With r²SCAN+rVV10, we obtain for an S atom (in C2H5S; bonded to C, and to Hf of the surface) of reacted EtSH (split into C2H5S (on Hf) and H (on O)) on bare amorphous HfO2 (coverage 0.84 per nm²) (remark: one small patch, and a learned potential made the glass; other products may be lower) a bond length S-C of 1.84 Å, a bond length S-Hf (to the surface) of 2.46 Å and a height above the adsorbate-free surface's top heavy atom of 0.7 Å.